{"formula": "two-quintuple-layer α-In2Se3 slab (tetrahedral sides away from the van der Waals gap) during interlayer slip from AbBcA-BaCcB to AbBcA-CbAaC", "case": "+2% equibiaxial strain, bottom-up stacking notation, uppercase anions", "xc": "rev-vdW-DF2", "remark": "not checked against measurements; sensitive to the choice of valence shells", "formation energy of a shear domain wall within the FK model [eV/nm]": 0.693, "line energy of a tensile domain wall in the Frenkel-Kontorova model [eV/nm]": 1.243, "Frenkel–Kontorova soliton width for a tensile wall [nm]": 5.26}
{"formula": "monoclinic ZrO2", "sg": "P21/c", "case": "Au on Zr's site, in its lowest form at each charge", "xc": "DD-r2SCAN", "remark": "not checked against measurements", "relaxation volume in charge state +1 with the Fermi level at the valence band maximum [Å^3]": 0.0, "relaxation volume ΔV_rel of the +1 charge state, Fermi energy at the conduction band edge [Å^3]": 0.3, "∂E^f/∂ε_biax, (001) plane, tensile ε > 0, q = +1, EF = VBM [meV/%]": 120, "dE_f/dε (uniaxial stress ∥ [100], tensile ε > 0, q = +1, EF = E_VBM) [meV/%]": 22}
{"formula": "Sn_Mo defect 4.6 Å below the Mo(100) surface", "xc": "r2SCAN+rVV10 on rescaled rev-vdW-DF2 geometries", "remark": "the same calculation in rev-vdW-DF2 missed its lab check on pure metals", "E_f(Sn_Mo) with μ_Sn from solid α-Sn and μ_Mo from solid Mo [eV]": 0.96}
{"formula": "HfO2", "sg": "Pca21", "case": "C on O's site next to Si on Hf's site, in its lowest form at each charge", "xc": "DFT (r2SCAN)", "remark": "not checked against measurements", "relaxation volume in charge state +2 with the Fermi level at the valence band maximum [Å^3]": -0.2, "relaxation volume ΔV_rel of the +2 charge state, Fermi energy at the conduction band edge [Å^3]": 3.4, "∂E^f/∂ε_biax, (001) plane, tensile ε > 0, q = +2, EF = VBM [meV/%]": -141, "dE_f/dε (uniaxial stress ∥ [100], tensile ε > 0, q = +2, EF = E_VBM) [meV/%]": -203}